According to r2SCAN+U, Cs4UCl7 (C2/m) has an effective mass of holes in the b direction of 9.4 m0.
At the DFT (r2SCAN) level, VZn₃ (P4/mmm) shows a bulk modulus K of 105 GPa.
According to DFT (r2SCAN), VIr₅ (Cmmm) has a DOS at the Fermi level of 0.57 per eV per atom.
According to r2SCAN+rVV10 shifted to the HSE06 gap, CaGeBr₄ (C2) has a refractive index at 589 nm nearly parallel to a* of 2.10, a refractive index nb at 589 nm of 2.16 and a RI at 589 nm (7° from the c axis) of 2.19.
According to DFT (r2SCAN), Yb (P6₃/mmc) has an unscreened plasma energy of the conduction electrons of 2.47 eV, a minimum unscreened plasma energy over polarizations of 2.38 eV, an energy of the lowest-lying plasmon of 6.95 eV, a plasmonic FOM (−Re ε/Im ε) at 633 nm of 0.22, a solar-weighted absorptance of an optically thick sample of 40 % and a fraction of daylight transmitted by a 10-nm-thick film of 28 %.
According to r2SCAN+rVV10, NaPbBiS₃ (P2₁/m) has a me* along b of 0.20 m0, an electron effective mass along a of 0.21 m0 and a me*[001] of 8.0 m0.
According to DFT (r2SCAN), Rh (Cmcm) has a R(450 nm) of 76 %, a R(550 nm) of 77 %, a R(633 nm) of 78 % and a R(650 nm) of 79 %.
According to DFT (r2SCAN), CaPa(PO₄)₂ (P1̄) has an energy separation between the spin-up and spin-down valence band maxima of 3.09 eV and a conduction band edge splitting ΔEc between spin channels of 0.59 eV.